Computed values

Formula; Symmetry; System; Functional; Remark; Result
GaAlSb2; R3m; (11-20) surface, 6.6 Å film; PBE; -; electron affinity 4.66 eV
tetragonal Hf2Pd; I4/mmm; (100)-oriented surface, t_film = 6.5 Å; PBEsol; -; "mean distance to the nearest neighbour 2.720 Å; distance between the film's outermost nuclei 4.764 Å; shortest distance between two atoms 2.704 Å"
C40 TaSi2; -; (0001)-oriented surface, t_film = 10.9 Å; PBE; -; density of states within about 0.2 eV of the Fermi level 0.704 states/eV per atom
trigonal TiSnS3Se; P3m1; neutral V_Se defect, 24-atom cell, chemical potentials of the pure elements; r²SCAN+rVV10; doubtful: it includes the strain energy of another functional's geometry; formation energy 1.46 eV
tetragonal Cd4HgS5; I-4m2; (100)-oriented surface, t_film = 4.2 Å; LAK; doubtful: it includes the strain energy of another functional's geometry; surface energy 0.39 J/m2
cubic Sn7C; P-43m; -; r²SCAN+rVV10; -; volume 29.3 Å³/atom
monoclinic Sn2S3Se; Cm; atomically thin sheet, 3 layers thick; LDA; doubtful; electron effective mass 0.37 m_e
trigonal HfSiC2; P3m1; Nb_Hf defect (site 3 of 3), 1/12 substitution; PBEsol; -; "lattice constant a 3.288 Å; lattice constant c 16.50 Å; mean distance from the doped site to its 4 nearest neighbours 2.038 Å; change in volume per atom -0.484 %"
tetragonal gamma-LiAlO2; -; -; PBE; -; electron effective mass 0.48 m_e
orthorhombic FeTe; Cmme; Ga_Fe defect, doped at 1 in 16, biaxially strained by -2.4% in the (001) plane; r2SCAN; doubtful: it includes the strain energy of another functional's geometry; substitution energy 0.24 eV
orthorhombic MgSn2O3; Cmme; atomically thin sheet, number of layers: 1; PBE+D3(BJ); -; electron affinity 2.62 eV
orthorhombic WTeMo2O12; Imm2; -; LDA; doubtful: the cell and its end members may not have kept one structure; energy of mixing from WMoO6 and TeMoO6 in the Imma structure -4.857 meV/atom
orthorhombic Pb4Sn2Sb2O13; Imm2; -; PBEsol; -; volume 14.2 Å³/atom
tetragonal IrNiAs; P4/nmm; Cu_Ni defect, 25% Cu substitution; revPBE; doubtful: the average over energy may be far from the value at the Fermi level itself, and can even change the other way; density of states within about 0.4 eV of the Fermi level 0.351 states/eV per atom
Li2AlBS4; I-4; -; PBE; -; bulk modulus 57 GPa
monoclinic CuAgTl2Sn4P8; C2; -; LAK; -; hole mass (harmonic mean over directions) 0.109 m_e